Simulation summary

In experiments on unstrained Al (Fm-3m), the band gap is 0 eV (a metal, no gap). Calculations on hcp Al (space group P63/mmc) (+3.6% shear strain between [1-100] and [0001]) with DFT-PBEsol yield a theoretical band gap of 0.00 eV.

Calculations on rhombohedral In2Al3As3P2 (space group R3m, #160) (under biaxial strain of +1% in the (0001) plane, other dimensions fixed) with RS-DDH yield a theoretical band gap of 1.93 eV.

Calculations on orthorhombic CaS3 (space group Aea2, #41) (-2.25% isotropic strain within the (001) plane) with PBE0 yield a theoretical band gap of 2.64 eV.

Calculations on SrAgBi (space group I41md) with WC yield a theoretical band gap of 0.00 eV.